ordered Ta0.5Nb0.5Cr2 (F-43m), (001)-plane biaxial strain: -1% / DFT (PBEsol) / average volume per atom: 13.3 Å^3/atom
CoCrAs (P4/nmm), biaxially strained by +4.5% in the (001) plane, cell otherwise fixed / DFT-LDA / N(E) within ~0.2 eV of EF: 1.188 states/eV per atom / spin polarization near EF: 63.72 % / highest spin moment of any atom: 2.057 Bohr magnetons / strain energy Es: 60.89 meV/atom / ⟨σ∥⟩ (tension positive): 15.86 GPa
MoTa5N6 (P-6m2), (0001)-plane biaxial strain: +2.4% / r2SCAN meta-GGA / N(E) within ~0.4 eV of EF: 0.156 states/eV per atom / strain energy Es: 29.30 meV/atom / ⟨σ∥⟩ (tension positive): 17.54 GPa
defect chalcopyrite CdGa2Te4 (I-4) / DFT-LDA / average electron effective mass: 0.30 mₑ